Computed values

1. Σ33 (554)[1-10] symmetric tilt grain boundary in bcc Ta: DFT (r2SCAN) (remark: this method missed its lab check) grain boundary energy per unit area 1.503 J/m², area-normalized excess volume 0.12 Å